First-principles data

the Boltzmann equation for a metal (r²SCAN, scaled by Ziman's formula, with PBEsol's spin-orbit correction) predicts that YSn2 (Cmcm, orthorhombic) (spin-orbit: if heavy) has a ρph(77 K) from Ziman's formula (r2SCAN, with any SOC correction) of 4.38 μΩ·cm. the Boltzmann equation for a metal (r²SCAN, scaled by Ziman's formula, with PBEsol's spin-orbit correction) gives MgIr8Al7 (Pm-3m, cubic) (spin-orbit: if heavy) a ρph(77 K) from Ziman's formula (r2SCAN, with any SOC correction) of 0.25 μΩ·cm. the Boltzmann equation for a metal (r²SCAN, scaled by Ziman's formula, with PBEsol's spin-orbit correction) gives La2AsTe (P4/mmm, tetragonal) (spin-orbit: if heavy) a ρph(77 K) from Ziman's formula (r2SCAN, with any SOC correction) of 4.51 μΩ·cm.